{"compound": "tetragonal AuRu2Hf3", "space_group": "#123", "method": "GGA-PBEsol", "bulk elastic modulus [GPa]": 189}
{"compound": "orthorhombic Nb2CN", "space_group": "#36", "method": "OFR2", "electronic DOS in a window of about ±0.2 eV centered on the Fermi energy [states/eV per atom]": 0.523}
{"compound": "orthorhombic ZnPdLaCa", "space_group": "#38", "method": "HSE", "electronic DOS in a window of about ±0.2 eV centered on the Fermi energy [states/eV per atom]": 0.626, "average electron speed at the Fermi level [10⁵ m/s]": 3.807}
{"compound": "tetragonal Al4ScN5", "space_group": "#87", "method": "r²SCAN", "lowest zone-center optical phonon frequency (negative if imaginary) [cm^-1]": 288.4}
{"compound": "AgNi5", "space_group": "Pmmm", "method": "EAM (force field)", "cell volume per atom [Å³/atom]": 12}
{"compound": "rhombohedral ZrLa2MgO6", "space_group": "#146", "method": "GGA-PBEsol", "static relative permittivity": 40}
{"compound": "orthorhombic In4PAsSb2", "space_group": "#25", "system": "biaxially strained by -0.5% in the (001) plane", "method": "PET-OMat-S+D3(BJ) (machine-learned potential)", "cell volume per atom [Å³/atom]": 31}
{"compound": "orthorhombic Al3In2As3P2", "space_group": "#44", "system": "P = 2 GPa", "method": "r2SCANh", "computed direct band gap [eV]": 2.099}
{"compound": "CdPbTe2", "space_group": "R3m", "method": "BEEF-vdW", "mh* (harmonic average over directions) [m_0]": 0.618}
{"compound": "trigonal Pb2MnSc3", "space_group": "#164", "method": "GGA-PBEsol", "cell volume per atom [Å³/atom]": 21}
{"compound": "Ga5N2As2Sb", "space_group": "R3m", "method": "SevenNet-0 (machine-learned potential)", "remark": "without LO-TO splitting", "highest phonon wavenumber at q = 0 (without LO–TO splitting) [cm^-1]": 494}
{"compound": "tetragonal Ga2Mn", "space_group": "#123", "method": "PET-OMat-S (machine-learned potential)", "cell volume per atom [Å³/atom]": 16}